Computed values

compound	space group	theory	result
V2W2Re	I4/mmm	DFT (r2SCAN)	heat of formation -0.2 eV atom⁻¹
InSe (0001) [P6̄m2]/Ag₂BaGeS₄ (100)	-	r2SCAN+rVV10 with HSE06 band edges	valence band offset E_v(InSe) − E_v(Ag₂BaGeS₄) -0.244 eV; conduction band offset E_c(InSe) − E_c(Ag₂BaGeS₄) -0.769 eV